Computed values

Calculations on Ti2VAlC2 (P3m1) with r2SCAN+rVV10 yield a density of states within about 0.4 eV of the Fermi energy of 0.358 states/eV per atom.